r2SCAN meta-GGA run on Mg4AlNbO8 in F-43m, neutral Nb vacancy, 56-atom cell finished: mean radial shift ⟨Δr⟩ of the defect's first neighbours (negative if inward) = 0.304 Å, maximum displacement of a host atom from its unrelaxed position = 0.304 Å
r2SCAN meta-GGA run on NbMoNi2Al4 in P-4m2, neutral Mo vacancy, 32-atom cell finished: mean radial shift ⟨Δr⟩ of the defect's first neighbours (negative if inward) = -0.060 Å, maximum displacement of a host atom from its unrelaxed position = 0.188 Å
r2SCAN meta-GGA run on V5Mo4 in I4/mmm, neutral Mo-on-V antisite (next to 4 Mo and 4 V), 27-atom cell finished: mean radial shift ⟨Δr⟩ of the defect's first neighbours (negative if inward) = 0.010 Å, maximum displacement of a host atom from its unrelaxed position = 0.025 Å
r2SCAN meta-GGA run on Zr5Si3N in P-31m, neutral Zr monovacancy (VZr) (17-fold site), periodic cell with 54 atoms (remark: doubtful: a label or description may not fit the structure that was computed) finished: mean radial shift ⟨Δr⟩ of the defect's first neighbours (negative if inward) = 0.164 Å
HSE06 hybrid DFT run on Zr3Lu4O12 in P-1, neutral Zr monovacancy (VZr) (site 1 of 2), periodic cell with 38 atoms finished: mean radial shift ⟨Δr⟩ of the defect's first neighbours (negative if inward) = 0.193 Å, maximum displacement of a host atom from its unrelaxed position = 0.618 Å
r2SCAN meta-GGA run on Al5Rh4Ir in P4/mmm, neutral antisite Al on the Ir sublattice (AlIr), periodic cell with 40 atoms finished: mean radial shift ⟨Δr⟩ of the defect's first neighbours (negative if inward) = 0.054 Å, maximum displacement of a host atom from its unrelaxed position = 0.054 Å
r2SCAN meta-GGA run on Sn3IrCa in I4mm, neutral antisite Ir on the Ca sublattice (IrCa), periodic cell with 25 atoms finished: mean radial shift ⟨Δr⟩ of the defect's first neighbours (negative if inward) = -0.181 Å, maximum displacement of a host atom from its unrelaxed position = 2.043 Å
r2SCAN meta-GGA run on CaPd6Cu6 in C2/m, neutral Cu vacancy (site 2 of 2), 26-atom cell finished: mean radial shift ⟨Δr⟩ of the defect's first neighbours (negative if inward) = -0.032 Å, maximum displacement of a host atom from its unrelaxed position = 0.076 Å
r2SCAN meta-GGA run on SnGe5Se3Te3 in Cm, neutral Ge monovacancy (VGe) (site 1 of 5), periodic cell with 36 atoms finished: mean radial shift ⟨Δr⟩ of the defect's first neighbours (negative if inward) = 0.059 Å, maximum displacement of a host atom from its unrelaxed position = 0.438 Å
HSE06 hybrid DFT run on ordered PbS0.2Se0.4Te0.4 in Immm, neutral Se monovacancy (VSe), periodic cell with 30 atoms (remark: doubtful: a reported test of magnetic order or of stability may not show what is said of it) finished: mean radial shift ⟨Δr⟩ of the defect's first neighbours (negative if inward) = -0.003 Å, maximum displacement of a host atom from its unrelaxed position = 0.272 Å
r2SCAN meta-GGA run on V2AlTiC4 in P-1, neutral Al monovacancy (v_Al), periodic cell with 32 atoms finished: mean radial shift ⟨Δr⟩ of the defect's first neighbours (negative if inward) = 0.037 Å, maximum displacement of a host atom from its unrelaxed position = 0.103 Å
r2SCAN meta-GGA run on Zn4Mg2S5Te in P3, neutral antisite Zn on the Mg sublattice (ZnMg) (4-fold site), periodic cell with 36 atoms finished: mean radial shift ⟨Δr⟩ of the defect's first neighbours (negative if inward) = -0.084 Å, maximum displacement of a host atom from its unrelaxed position = 0.086 Å
r2SCAN meta-GGA run on Ba2TiRuO6 in Fm-3m, neutral Ru vacancy, 40-atom cell finished: mean radial shift ⟨Δr⟩ of the defect's first neighbours (negative if inward) = 0.165 Å, maximum displacement of a host atom from its unrelaxed position = 0.165 Å
r²SCAN+D3(BJ) run on MoNb2TaS8 in Pmm2, neutral S monovacancy (VS) (site 1 of 4), periodic cell with 24 atoms finished: mean radial shift ⟨Δr⟩ of the defect's first neighbours (negative if inward) = 0.099 Å, maximum displacement of a host atom from its unrelaxed position = 0.383 Å
r2SCAN meta-GGA run on Ni5Co5Fe2 in C2/m, neutral antisite Ni on the Co sublattice (NiCo) (next to 5 Co, 2 Fe and 5 Ni), periodic cell with 36 atoms finished: mean radial shift ⟨Δr⟩ of the defect's first neighbours (negative if inward) = -0.006 Å, maximum displacement of a host atom from its unrelaxed position = 0.039 Å
r2SCAN meta-GGA run on PdAg in P-6m2, neutral Ag-on-Pd antisite, 36-atom cell finished: mean radial shift ⟨Δr⟩ of the defect's first neighbours (negative if inward) = 0.015 Å, maximum displacement of a host atom from its unrelaxed position = 0.016 Å